DFT results

compound & symmetry & case & theory & remark & result \\
\hline
Sr2PtAs2 & Cmc21 & - & r²SCAN & - & bulk modulus 61 GPa \\
wurtzite-stannite Cu2CdGeS4 & Pmn21 & gap: HSE06, wavelength: 589, thickness: 500 & r2SCAN with independent particles and HSE06's gap, at long wavelengths & - & long-wave refractive index by independent particles 2.59; long-wave birefringence by independent particles 0.079 \\
BiRh3H & Pm-3m & (110) surface & r²SCAN & - & work function 4.55 eV \\
Zn3Cs2S4 & Ibam & - & r²SCAN & - & formation energy -1.17 eV/atom \\
GdK3Br3Cl3 & R3 & - & r2SCAN+rVV10 & - & density 2.99 g/cm³; energy above competing phases 46 meV/atom; cohesive energy 3.79 eV/atom \\
Fe3V2Ge & P63/mmc & - & r²SCAN & - & bulk modulus 121 GPa \\
CdAlAsSe & R3m & carriers: holes & PBEsol, with HSE06's band energies & - & hole mobility from full matrix elements, along the best axis 200 cm²/(V s); hole mobility in the basal plane, where the crystal is tetragonal, trigonal or hexagonal 200 cm²/(V s); hole mobility along c, where the crystal is tetragonal, trigonal or hexagonal 68 cm²/(V s); weighted hole mobility, the mobility times the density-of-states mass to the power 3/2 46 cm²/(V s); momentum relaxation time of holes 44 fs; size of the Seebeck coefficient with 10¹⁸ holes per cm³, by that model 370 μV/K \\
SnPd2As & P21/c & - & r²SCAN & - & bulk modulus 114 GPa \\
Ga5Pd5Y2 & Pmmm & (012) surface & r²SCAN & - & surface energy 1.27 J/m2 \\
Ga3NiZr2 & Cm & (20-1) surface & RPBE & - & adsorption energy of whole N2 in RPBE -0.47 eV \\
BaIn4 & I4/mmm & (112) surface & r²SCAN & on (112), next to Ba and In & barrier to splitting adsorbed NH3 in r2SCAN 1.90 eV; barrier to splitting gaseous NH3 in r2SCAN 1.23 eV; energy of NH3's fragments side by side in r2SCAN -0.04 eV; transition-state energy for splitting NH3 in r2SCAN 1.23 eV \\
Ag2BaGeS4 & I-42m & - & evGW0 from r2SCAN & - & least direct gap by evGW0 2.63 eV \\